Calculated properties

With HSE06, we obtain for an O atom (bonded to 1 H at 0.96 Å and 2 Al at 1.82 to 1.98 Å; bonded to the added H; 3.2 Å into the amorphous Al2O3 from the interface at the Si face (0001) of 4H-SiC) at interstitial H (charge +1; 4.0 Å into the amorphous Al2O3 from the interface at the Si face (0001) of 4H-SiC) in a stack of Al2O3 on 4H-SiC(0001) (remark: one small model of the interface) a net charge on O from ground-state IAO population analysis of -0.74 e. With r²SCAN+rVV10, we obtain for the reaction O-H* + InMe3 → O-InMe2* + CH4 (first ligand exchange) on hydroxylated monoclinic HfO2(-111), with 2.3 terminal OH, 2.3 bridging OH and 2.3 H2O per nm² (1.31 nm² cell) (remark: not checked against measurements; other bonds change too) an adsorption energy before reaction (negative if bound) of -1.12 eV. Calculations on one CO2 molecule in Si₃₀B₈O₇₂ model of borosilicate glass with four B for every 15 Si (guest in the most stable position of one cell, its centre 2.67 Å from the nearest atom of the empty glass, nearest guest–host pair O–B at 2.75 Å) with r²SCAN on r²SCAN+rVV10 geometries (remark: not checked against measurements; the glass is a bond-switching model; a lower site may be missing) yield a solution energy E_sol (gas-phase reference, negative = bound) of -0.15 eV. Calculations on the abstraction reaction SnCl₂ + GeH₃ → SnCl + GeH₃Cl in the gas phase with transition-state theory with Eckart tunneling on r²SCAN-D4//ωB97X-D3(BJ) (remark: overstated, as the saddle lies below the reactants) yield a log10(k_∞/cm³ molecule⁻¹ s⁻¹) at 100 °C of -11.7, a log10(k_∞/cm³ molecule⁻¹ s⁻¹) at 200 °C of -12.1, a log10(k_∞/cm³ molecule⁻¹ s⁻¹) at 300 °C of -12.3 and a log10(k_∞/cm³ molecule⁻¹ s⁻¹) at 400 °C of -12.5.